Calculated properties

crystal	case	functional	remark	result
one H atom on free-standing monolayer h-BN with a four-atom hole (one N and its three neighbours) whose 6 rim atoms are replaced by O	activated complex for permeation	rev-vdW-DF2 on r²SCAN+rVV10 geometries	-	total spin magnetic moment 1 μ_B
missing O atom near the interface of amorphous ZrO$_{2}$ with amorphous Al$_{2}$O$_{3}$	site with 2 Al and 1 Zr neighbors in amorphous Al$_{2}$O$_{3}$, 1.1 Å away from interface 2	hybrid DFT (HSE06)	one site in one model	integrated spin density in charge state 0 0.00 μ_B; minimum Al–Al distance across the vacancy (q = 0) 2.52 Å
Mo-site Ru paired with a neighbouring S vacancy in free-standing ML 2H-MoS$_{2}$	-	hybrid DFT (HSE06)	such sites, shapes and spins missed their lab check	spin magnetic moment per supercell, charge state +1 1 μ_B; shortest Ru–S bond length, charge state +1 2.32 Å; Ru Bader charge, charge state +1 0.41 e; shortest Ru–S bond length, charge state 0 2.31 Å; Ru Bader charge, charge state 0 0.42 e; spin magnetic moment per supercell, charge state -1 1 μ_B
missing O atom near the interface of amorphous SiO$_{2}$ with amorphous InGaZnO$_{4}$	z = 0.8 Å into a-InGaZnO$_{4}$ (z = 0 at interface 1), bonding neighbors: 1 Ga, 1 In, 1 Si	hybrid DFT (HSE06)	one site in one model	integrated spin density in charge state +1 1 μ_B; minimum cross-vacancy Si-Ga distance, q = +1 3.69 Å; Hirshfeld spin population of the most spin-polarized atom, Si, charge state +1 0.52 μ_B
oxygen vacancy complexed with 2 H in the vicinity of the interface of amorphous Al$_{2}$O$_{3}$ with bixbyite-type In$_{2}$O$_{3}$(001)	in bixbyite In$_{2}$O$_{3}$, 2.4 Å from interface 1	hybrid DFT (HSE06)	one site in one model	integrated spin density in charge state 0 0.00 μ_B
O vacancy with added N near the amorphous Al$_{2}$O$_{3}$/amorphous InGaZnO$_{4}$ interface	1.4 Å into the a-Al$_{2}$O$_{3}$ from interface 2	hybrid DFT (HSE06)	one site in one model	integrated spin density in charge state +1 0.00 μ_B; shortest bond length of the N atom, to O, charge state +1 1.611 Å; partial charge of the nitrogen atom from intrinsic atomic orbitals, charge state +1 -0.65 e
O vacancy with Mg in place of Hf beside it near the interface of amorphous HfO2 on amorphous InGaZnO4	0.0 Å into the a-HfO$_{2}$ from interface 1	hybrid DFT (HSE06)	one site in one model	integrated spin density in charge state 0 0.00 μ_B
near-interface Si dangling bond with one Ge and two Si back-bonds at SiO$_{2}$-covered Si$_{0.75}$Ge$_{0.25}$(110) strained to Si	distance from interface 2 into the Si$_{0.75}$Ge$_{0.25}$: 0.9 Å	hybrid DFT (HSE06)	one site in one model	integrated spin density in charge state -1 0.00 μ_B; closest-neighbor bond length of the Si atom, to another Si, charge state -1 2.33 Å; partial charge of the silicon atom from intrinsic atomic orbitals, charge state -1 -0.35 e
HfSiO$_{4}$/Si(001) interface with a nearby oxygen vacancy	HfSiO$_{4}$/Si(001) interface 1 (upper Si face), 0.4 Å into the a-HfSiO$_{4}$, site coordinated by 1 Hf and 1 Si	hybrid DFT (HSE06)	one site in one model	integrated spin density in charge state +2 0.00 μ_B; minimum cross-vacancy Si-Hf distance, q = +2 4.13 Å
a Si vacancy near the interface of Si3N4 on Si(001)	5.5 Å into the Si from interface 2, at a site bonded to 4 Si	hybrid DFT (HSE06)	one site in one model	integrated spin density in charge state -2 0.00 μ_B; minimum Si–Si distance across the vacancy (q = -2) 2.63 Å
O vacancy with added H near the amorphous HfO$_{2}$/amorphous InGaZn$_{4}$O$_{7}$ interface	0.9 Å into the a-InGaZn$_{4}$O$_{7}$ from interface 2	hybrid DFT (HSE06)	one site in one model; the passivant doesn't stay bonded at the defect	integrated spin density in charge state +1 0.00 μ_B; shortest bond length of the H atom, to O, charge state +1 0.984 Å; partial charge of the hydrogen atom from intrinsic atomic orbitals, charge state +1 0.37 e
In atom adsorbed on the surface of a freestanding 1T-PtSe$_{2}$ monolayer	-	hybrid DFT (HSE06)	such sites, shapes and spins missed their lab check	spin magnetic moment per supercell, charge state +1 0.0 μ_B; shortest In–Se bond length, charge state +1 3.13 Å; height of the In atom above the outermost atomic plane (q = +1) 2.31 Å; In Bader charge, charge state +1 0.73 e; spin magnetic moment per supercell, charge state 0 1 μ_B; shortest In–Se bond length, charge state 0 2.92 Å
missing O atom near the interface of amorphous Al$_{2}$O$_{3}$ with amorphous SiO$_{2}$	2.1 Å from interface 2 in a-Al$_{2}$O$_{3}$, coordinated by 3 Al	hybrid DFT (HSE06)	one site in one model	integrated spin density in charge state +2 0.00 μ_B; minimum Al–Al distance across the vacancy (q = +2) 3.12 Å
a Si dangling bond (backed by three O) with added CH3 near the interface of SiO2 on Si(001)	3.1 Å into the amorphous SiO2 from interface 1	hybrid DFT (HSE06)	one site in one model	integrated spin density in charge state 0 0.00 μ_B
silicon atom replacing tellurium in a free-standing 2H-MoTe$_{2}$ monolayer	-	hybrid DFT (HSE06)	such sites, shapes and spins missed their lab check	spin magnetic moment per supercell, charge state +1 1 μ_B; shortest Si–Mo bond length, charge state +1 2.42 Å; Si Bader charge, charge state +1 0.20 e; spin magnetic moment per supercell, charge state 0 0.0 μ_B; shortest Si–Mo bond length, charge state 0 2.42 Å; Si Bader charge, charge state 0 0.22 e
missing O atom near the interface of amorphous Al$_{2}$O$_{3}$ with amorphous In$_{3}$GaZn$_{2}$O$_{8}$	1.4 Å from interface 2 in a-Al$_{2}$O$_{3}$, coordinated by 3 Al	hybrid DFT (HSE06)	one site in one model	integrated spin density in charge state +1 1 μ_B; minimum Al–Al distance across the vacancy (q = +1) 2.90 Å; Hirshfeld spin population of the most spin-polarized atom, Al, charge state +1 0.34 μ_B
normal Si-Si linkage near the interface of Si-lattice-matched strained Si$_{0.5}$Ge$_{0.5}$(001) with SiO$_{2}$	1.4 Å into the Si0.5Ge0.5 from interface 1, at a site bonded to 1 Ge + 1 O + 2 Si	hybrid DFT (HSE06)	one site in one model	integrated spin density in charge state +2 0.00 μ_B; minimum Si–Si distance across the vacancy (q = +2) 3.06 Å
interstitial H near the a-HfO$_{2}$/a-In$_{3}$GaZn$_{2}$O$_{8}$ interface	d = 0.8 Å from interface 2 into a-In$_{3}$GaZn$_{2}$O$_{8}$, bonding: 1 O (q = +1), 1 In (q = -1)	hybrid DFT (HSE06)	one site in one model	integrated spin density in charge state -1 0.00 μ_B; shortest bond length of the H atom, to In, charge state -1 1.789 Å; partial charge of the hydrogen atom from intrinsic atomic orbitals, charge state -1 -0.24 e
Mg_B defect in a freestanding h-BN monolayer	-	hybrid DFT (HSE06)	such sites, shapes and spins missed their lab check	spin magnetic moment per supercell, charge state -1 0.0 μ_B; shortest Mg–N bond length, charge state -1 1.89 Å; Mg Bader charge, charge state -1 1.68 e
H interstitial near the amorphous HfO$_{2}$/monolayer WSe$_{2}$ interface	0.4 Å into the monolayer WSe2 from interface 1, bonded to 1 O at charge +1, bonded to 1 Hf at charge -1	HSE06+D3(BJ)	one site in one model; its depth differs with its charge	integrated spin density in charge state -1 0.00 μ_B; shortest bond length of the H atom, to Hf, charge state -1 1.869 Å; partial charge of the hydrogen atom from intrinsic atomic orbitals, charge state -1 -0.34 e
Ni on W's site in free-standing monolayer 2H-WSe2	-	hybrid DFT (HSE06)	such sites, shapes and spins missed their lab check	spin magnetic moment per supercell, charge state +1 1 μ_B; shortest Ni–Se bond length, charge state +1 2.31 Å; Ni Bader charge, charge state +1 0.34 e; shortest Ni–Se bond length, charge state 0 2.31 Å; Ni Bader charge, charge state 0 0.35 e; spin magnetic moment per supercell, charge state -1 5 μ_B
missing O atom near the interface of amorphous HfO$_{2}$ with amorphous InGa$_{3}$Zn$_{2}$O$_{8}$	2.0 Å from interface 2 in a-HfO$_{2}$, coordinated by 3 Hf	hybrid DFT (HSE06)	one site in one model	integrated spin density in charge state +2 0.00 μ_B; minimum Hf–Hf distance across the vacancy (q = +2) 3.74 Å
O vacancy with added H and OH near the interface of HfO2/SiO2 on Si0.75Ge0.25(001) strained to Si	0.1 Å deep in amorphous SiO$_{2}$, taking interface 1, its contact with the top (001) face of Si$_{0.75}$Ge$_{0.25}$, as the origin	hybrid DFT (HSE06)	one site in one model	integrated spin density in charge state 0 0.00 μ_B
V_O centre in the near-interface region of Al$_{2}$O$_{3}$ on cation-terminated In$_{0.5}$Ga$_{0.5}$As(001)	0.8 Å into the amorphous Al2O3 from interface 2, the lower cation-terminated (001) face of In0.5Ga0.5As against Al2O3, at a site bonded to 1 Al + 1 Ga + 1 In	hybrid DFT (HSE06)	one site in one model	integrated spin density in charge state +2 0.00 μ_B; minimum cross-vacancy Al-In distance, q = +2 4.54 Å
trivalent silicon defect bonded to three Si atoms near the interface of ZrO$_{2}$/SiO$_{2}$ on Si(001)	0.7 Å deep in Si, interface 4, bottom Si(001)/SiO$_{2}$ interface	hybrid DFT (HSE06)	one site in one model	integrated spin density in charge state -1 0.00 μ_B; closest-neighbor bond length of the Si atom, to another Si, charge state -1 2.355 Å; partial charge of the silicon atom from intrinsic atomic orbitals, charge state -1 -0.34 e
one F atom on free-standing monolayer h-BN with a divacancy	at the point of landing	HSE06-D3(BJ) on r²SCAN+rVV10 geometries	bonds of the sheet break open	total spin magnetic moment 1 μ_B; computed Γ-point band gap (70-atom sheet supercell) 3.00 eV
interstitial O near the a-Al$_{2}$O$_{3}$/a-InGaZn$_{4}$O$_{7}$ interface	in the amorphous InGaZn$_{4}$O$_{7}$ layer, 0.6 Å away from interface 2, 0 state bound to 1 In + 1 O + 1 Zn, -2 state to 1 Al + 2 In + 1 Zn	hybrid DFT (HSE06)	one site in one model	integrated spin density in charge state -2 0.00 μ_B; shortest bond length of the O atom, to Al, charge state -2 1.905 Å; partial charge of the oxygen atom from intrinsic atomic orbitals, charge state -2 -0.94 e
Pd atom adsorbed on the surface of a freestanding 1T-SnS$_{2}$ monolayer	-	hybrid DFT (HSE06)	such sites, shapes and spins missed their lab check	spin magnetic moment per supercell, charge state +2 0.0 μ_B; shortest Pd–S bond length, charge state +2 2.31 Å; height of the Pd atom above the outermost atomic plane (q = +2) 0.31 Å; Pd Bader charge, charge state +2 0.32 e; spin magnetic moment per supercell, charge state +1 1 μ_B; shortest Pd–S bond length, charge state +1 2.32 Å
a C dangling bond (backed by three Si) near the interface of SiO2 on the polar faces of 4H-SiC (model 3)	0.9 Å into the 4H-SiC from interface 2, the C face, (000-1), of 4H-SiC against SiO2	hybrid DFT (HSE06)	one site in one model	integrated spin density in charge state -1 0.00 μ_B; shortest bond length of the C atom, to Si, charge state -1 1.796 Å; partial charge of the carbon atom from intrinsic atomic orbitals, charge state -1 -1.19 e
interstitial H near the interface of HfO2 on In-terminated InP(001)	1.5 Å into the InP from interface 2, the lower cation-terminated (001) face of InP against HfO2, bonded to 1 P at charge +1, bonded to 1 P at charge -1	hybrid DFT (HSE06)	one site in one model	integrated spin density in charge state -1 0.00 μ_B; shortest bond length of the H atom, to P, charge state -1 1.413 Å; partial charge of the hydrogen atom from intrinsic atomic orbitals, charge state -1 0.00 e
a vacancy on an outer site of N in free-standing monolayer MoSi2N4	-	hybrid DFT (HSE06)	such sites, shapes and spins missed their lab check	spin magnetic moment per supercell, charge state +1 0.0 μ_B; spin magnetic moment per supercell, charge state 0 1 μ_B; spin magnetic moment per supercell, charge state -1 0.0 μ_B
an N dangling bond (backed by two Ga and one Al) near the interface of Si3N4 on the polar faces of Al0.25Ga0.75N	1.0 Å into the Al0.25Ga0.75N from interface 2, the N face, (000-1), of Al0.25Ga0.75N against Si3N4	hybrid DFT (HSE06)	one site in one model	integrated spin density in charge state 0 1 μ_B; shortest bond length of the N atom, to Al, charge state 0 1.883 Å; partial charge of the nitrogen atom from intrinsic atomic orbitals, charge state 0 -0.66 e; Hirshfeld spin population of the most spin-polarized atom, N, charge state 0 0.69 μ_B